Computed values

Formula; Space group; Case; Functional; Remark; Result
gas-phase reaction AlMe2(NEt2) → AlMe2(NHEt) + C2H4; -; -; transition-state theory on PBE0-D3(BJ); not checked against measurements; "log10 of the high-pressure rate constant in s⁻¹ (200 °C) -17.7; log10 of the high-pressure rate constant in s⁻¹ (300 °C) -12.2; log10 of the high-pressure rate constant in s⁻¹ (400 °C) -8.3"
bare α-Al2O3(0001); -; "C atom (in C5H5; bonded to H and 2 C; one of 4 alike) of reacted ZrCp(NMe2)3 (split into C6H18N3Zr (on Al and O) and C5H5 (on Al)), coverage 0.73 per nm²"; HSE06 ΔSCF on r²SCAN+rVV10 geometries; "its lab check passed, but had no case like this; other products may be lower"; core-level C 1s binding energy (from the vacuum level of the adsorbate-free surface, calibrated to one measured line) 288.14 eV
non-crystalline CoSi; -; melt-quenched, frozen ions; r²SCAN + Kubo-Greenwood on PBEsol geometries; "this method missed its lab check on glasses; the true value may be far higher, owing to localization; a learned potential made the glass"; residual resistivity 314 μΩ cm
TiSi(210) surface reaction TiCl₂* → TiCl* + Cl* (Si-terminated slab, cell edges b < c < a); -; -; harmonic transition-state theory on RPBE//rev-vdW-DF2; -; "log10 of the forward rate constant in s⁻¹ (200 °C) 2.2; log10 of the forward rate constant in s⁻¹ (300 °C) 4.1; log10 of the forward rate constant in s⁻¹ (400 °C) 5.4; log10 of the backward rate constant in s⁻¹ (300 °C, per site at unit coverages) 12.3"
gaseous GeF4(thf); -; name: tetrafluoro(tetrahydrofuran)germanium; ωB97M-V//ωB97X-D3(BJ); not checked against measurements; "vertical ionization energy 11.29 eV; adiabatic ionization energy (the cation is in loosely held pieces) 9.65 eV; adiabatic electron affinity (the anion is in loosely held pieces) 1.24 eV; anion vertical detachment energy (the anion is in loosely held pieces) 4.04 eV"
beta-silicon nitride; -; titanium–carbon complex (TiSi–CSi), charge 0, Cs symmetry, local vibrational mode: the 2nd highest of 2, mostly of atoms other than the defect's C, in a phonon gap; HSE06 at r²SCAN's lattice; "its lab check passed, but had no case like this; may lie within the host's longitudinal optical band"; harmonic wavenumber 785 cm-1
adsorbed Ir monomer on fully H-capped Si(111) (one H per topmost Si); -; -; DFT (PBEsol); "the same calculation in r2SCAN+rVV10 missed its lab check on metal adatoms; it lies within the top layers, so is no ordinary adatom"; adsorption energy from the free atom (negative if bound) -6.705 eV
CrB-type YSi; Cmcm; -; RPBE + Boltzmann transport; the same calculation in r2SCAN missed its lab check; "phonon-limited resistivity at 673 K (along a) 180 μΩ cm; phonon-limited resistivity at 673 K (along b) 95.6 μΩ cm; phonon-limited resistivity at 673 K (along c) 29.5 μΩ cm; phonon-limited resistivity at 673 K (averaged over directions) 60.2 μΩ cm"
GaAs; F-43m; C on Ga's site at the Ga core of the 30° Shockley partial, Burgers vector 1/6⟨112⟩, line along ⟨110⟩, glide plane (111), core structure: glide set, with its core atoms paired along the line, one defect per 16.0 Å of line; r2SCAN meta-GGA; not checked against measurements; transition level above the bulk valence band (+1/0, in the bulk) 0.85 eV
single Gd adatom on the Ag(111) surface; -; -; DFT (PBEsol); the same calculation in r2SCAN+rVV10 missed its lab check on barriers; hopping diffusion barrier in the easiest direction 0.025 eV
pristine NiAl (110) facet; -; "O atom (in OS; bonded to S, and to Al of the surface) of reacted SOCl2 (split into OS (on Al and Ni) and 2 × Cl (on Al and Ni)), adsorption density 1.08 nm⁻²"; r²SCAN ΔSCF on r²SCAN+rVV10 geometries; "not checked against measurements; other products may be lower"; "core-level O 1s binding-energy shift (relative to O bonded to S in gaseous SOCl2, after adding the adsorbate-free surface's work function) -4.35 eV; initial-state part of the O 1s shift (relative to O bonded to S in gaseous SOCl2, after adding the adsorbate-free surface's work function) -1.30 eV; final-state (screening) part of the O 1s shift (relative to O bonded to S in gaseous SOCl2, after adding the adsorbate-free surface's work function) -3.05 eV"
ferroelectric LiNbO3; R3c; interstitial Ta, with the pure elements as reservoirs; HSE06 hybrid DFT; "a lower state may be missing; the guest may have taken a host atom's site; a hybrid suits this metal reservoir poorly; not checked against measurements"; formation energy with Fermi level at valence band top (charge +4) -15.23 eV
Ni2ZrSn; Fm-3m; r2SCAN structure; r²SCAN + spin-orbit coupling + Boltzmann transport with a constant relaxation time; the same calculation in r2SCAN missed its lab check on Hall coefficients for a constant mean free path; ordinary weak-field Hall coefficient at 295 K (negative if electron-like) 1.84 ×10⁻¹⁰ m³/C
a-GaZnO (Ga:Zn = 2:1); -; "Ga atom (neighbours O at 1.86, 1.87, 1.91 and 2.11 Å; nearest metal Ga at 2.65 Å; 4.86 Å from the defect) at an O vacancy holding one H (charge 0; as H on metal; the missing O was bonded to 2 Ga and 2 Zn; nearest metals Zn at 1.7 Å, Ga at 2.1 Å, Zn at 2.4 Å, Ga at 2.5 Å and Ga at 3.5 Å)"; HSE06 on r²SCAN geometries; "not checked against measurements; a learned potential made the glass; this method's Ga and In couplings were 30 to 70% too small in two measured radicals; the isotropic part lacks core polarization; this form is never the stable one in HSE06"; "isotropic ⁶⁹Ga hyperfine coupling 864 MHz; principal ⁶⁹Ga hyperfine value (smallest in size) 832 MHz; principal ⁶⁹Ga hyperfine value (middle in size) 841 MHz; principal ⁶⁹Ga hyperfine value (largest in size) 919 MHz"
tungsten (W); #229; titanium substitutional (TiW); PBEsol + defect scattering theory; spin-orbit coupling would change it; residual resistivity in the dilute limit 0.978 μΩ cm per at.%
a stack of amorphous Ta2O5 between TiN(001) electrodes; -; interface 1; r2SCAN meta-GGA; "one small model of the interface; the same calculation in HSE06 failed its lab check on electron barriers"; hole barrier from the Fermi level to the oxide's VBM 3.34 eV
B-tantalum pentoxide; -; cerium substitutional on tantalum (CeTa); DD-RSH-CAM; "a further charge may be stable; not checked against measurements"; "highest stable charge 1 e; lowest stable charge -2 e"
the reaction CH3C(O)NCH* → CH3C(O)NC* + H* on Co(0001); -; -; harmonic transition-state theory on rev-vdW-DF2; this method missed its lab check on barriers; "log10 of the forward rate constant in s⁻¹ (200 °C) 10.1; log10 of the forward rate constant in s⁻¹ (300 °C) 10.7; log10 of the forward rate constant in s⁻¹ (400 °C) 11.2; log10 of the backward rate constant in s⁻¹ (300 °C, per site at unit coverages) 6.8"
Mo (110), bare; -; "MoCl5 adsorbed on a full inhibitor layer of imidazole (bound by imidazole → C3H3N2* + ½ H2; 5.9 per nm²), 1.54 nm² periodic slab model"; transition-state theory on rev-vdW-DF2//r²SCAN+rVV10; "not checked against measurements; each molecule is taken to wait as the bound ion; the adsorbed precursor is ionized, so this holds only at about one per cell; with estimated vibrations"; "Arrhenius activation energy of molecular desorption (400 °C) 3.09 eV; log10 of the rate constant of molecular desorption in s⁻¹ (250 °C) -13.0; log10 of the rate constant of molecular desorption in s⁻¹ (400 °C) -6.3; log10 of the rate constant of molecular desorption in s⁻¹ (550 °C) -2.1"
free pair of neutral krypton and zirconium atoms; -; lowest-energy electronic solution found, head-on encounter, energy as ECM; scalar-relativistic ωB97M-V; not checked against measurements; "distance of closest approach (at 1000 eV) 0.634 Å; distance of closest approach (at 3000 eV) 0.4544 Å"
bromine adatom layer on the silicon-terminated NbSi₂(101̄2) surface; -; periodic surface cell of 1.53 square nanometres; rev-vdW-DF2; "not checked against measurements; the surface itself rearranges"; "mean formation energy per adsorbate (6.5 per nm², against Br2(g)) -1.86 eV; mean formation energy per adsorbate (7.8 per nm², against Br2(g)) -1.72 eV; mean formation energy per adsorbate (9.1 per nm², against Br2(g)) -1.56 eV"
one Li atom on free-standing monolayer 1T-TiS2 with one S vacancy in the upper face; -; -; rev-vdW-DF2 on r²SCAN+rVV10 geometries; not checked against measurements; "barrier to pass through the sheet from where it lands (from above) 2.10 eV; barrier to pass through the sheet from where it lands (from below) 2.06 eV"
titanium disilicide (TiSi₂); #70; germanium atoms randomly occupying silicon lattice sites, 2.9 defects per 100 lattice sites, i.e. 4% of the Si sublattice; DFT (PBEsol); -; "typical distance from Ge to the nearest Ge 4.82 Å; typical distance from Ge to the nearest Ti 2.55 Å; typical distance from Ge to the nearest Si 2.57 Å; typical distance from Ti to the nearest Ti 3.18 Å; typical distance from Ti to the nearest Si 2.54 Å; typical distance from Si to the nearest Si 2.52 Å"
tetragonal P42/nmc ZrO₂ with Sc substituting 6.25% of the cation sites and charge-compensating vacancies on 1.56% of the O sites; -; epitaxially strained to the (111) plane of the polar phase at -2% biaxial strain, in its own lowest-energy orientation, single Zr₃₀Sc₂O₆₃ SQS; DFT (PBEsol); the same calculation in r2SCAN+rVV10 missed its lab check; "mean static permittivity (at fixed strain) 52.5; static permittivity normal to the film (at fixed strain, with its fourfold axis at about 55° to the film's normal) 74.7; lowest principal static permittivity (at fixed strain) 20.8; middle principal static permittivity (at fixed strain) 38.8; highest principal static permittivity (at fixed strain) 97.9"